DFT results

crystal, space group, case, method, strain component in the direction normal to (0001) [%]
SnAuAg2, P3m1, +0.5% biaxial strain in the (0001) plane, PBEsol, -0.682
Ti3Hf2N5, R-3m, -1% biaxial strain in the (0001) plane, PBE, 0.744
SnGeSi6, R3m, +2.4% biaxial strain in the (0001) plane, PBE, -0.993
ScLiS2, R-3m, -3% biaxial strain in the (0001) plane, PBEsol, 1.755